Computed values

| Crystal | Space group | Functional | Magnetic moment per atom [μ_B/atom] |
|---|---|---|---|
| Zr₂CoNi₃Si₄ | C222 | LDA | 0.08 |